First-principles data

Within Ziman's formula (on r2SCAN's electron-phonon coupling, with PBEsol's spin-orbit correction), Hf2ZrC3 (space group P-3m1) is found to have a (1/ρ)(dρ/dT) of the phonon-limited resistivity at 300 K in r2SCAN with any SOC correction of 0.509 % per K.
Within Ziman's formula (on r2SCAN's electron-phonon coupling, with PBEsol's spin-orbit correction), LaIrGeSi2 (space group I4mm) is found to have a (1/ρ)(dρ/dT) of the phonon-limited resistivity at 300 K in r2SCAN with any SOC correction of 0.377 % per K.
Within Ziman's formula (on r2SCAN's electron-phonon coupling, with PBEsol's spin-orbit correction), Hf2AlN MAX phase (space group P63/mmc) (spin-orbit: if heavy) is found to have a (1/ρ)(dρ/dT) of the phonon-limited resistivity at 300 K in r2SCAN with any SOC correction of 0.400 % per K.
Within Ziman's formula (on r2SCAN's electron-phonon coupling, with PBEsol's spin-orbit correction), Hf4MoN4 (space group I4/m) is found to have a (1/ρ)(dρ/dT) of the phonon-limited resistivity at 300 K in r2SCAN with any SOC correction of 0.409 % per K.
Hf2O (space group Pnnm) was studied in Ziman's formula (on r2SCAN's electron-phonon coupling, with PBEsol's spin-orbit correction), where its (1/ρ)(dρ/dT) of the phonon-limited resistivity at 300 K in r2SCAN with any SOC correction equals 0.383 % per K.
HfTa3C4 (space group Pm-3m) was studied in Ziman's formula (on r2SCAN's electron-phonon coupling, with PBEsol's spin-orbit correction), where its (1/ρ)(dρ/dT) of the phonon-limited resistivity at 300 K in r2SCAN with any SOC correction equals 0.394 % per K.
PtTe (space group R-3m) was studied in Ziman's formula (on r2SCAN's electron-phonon coupling, with PBEsol's spin-orbit correction), where its (1/ρ)(dρ/dT) of the phonon-limited resistivity at 300 K in r2SCAN with any SOC correction equals 0.347 % per K.
CsCl-type MgHg was studied in Ziman's formula (on r2SCAN's electron-phonon coupling, with PBEsol's spin-orbit correction), where its (1/ρ)(dρ/dT) of the phonon-limited resistivity at 300 K in r2SCAN with any SOC correction equals 0.341 % per K.
TiTa3C4 (space group I4/mmm) (spin-orbit: if heavy) was studied in Ziman's formula (on r2SCAN's electron-phonon coupling, with PBEsol's spin-orbit correction), where its (1/ρ)(dρ/dT) of the phonon-limited resistivity at 300 K in r2SCAN with any SOC correction equals 0.418 % per K.
Ba3LaAu4 (space group P4/mmm) was studied in Ziman's formula (on r2SCAN's electron-phonon coupling, with PBEsol's spin-orbit correction), where its (1/ρ)(dρ/dT) of the phonon-limited resistivity at 300 K in r2SCAN with any SOC correction equals 0.338 % per K.
Within Ziman's formula (on r2SCAN's electron-phonon coupling, with PBEsol's spin-orbit correction), Y5Ag2Bi (space group I4/mcm) is found to have a (1/ρ)(dρ/dT) of the phonon-limited resistivity at 300 K in r2SCAN with any SOC correction of 0.344 % per K.
Hf3BeN (space group Cmcm) was studied in Ziman's formula (on r2SCAN's electron-phonon coupling, with PBEsol's spin-orbit correction), where its (1/ρ)(dρ/dT) of the phonon-limited resistivity at 300 K in r2SCAN with any SOC correction equals 0.385 % per K.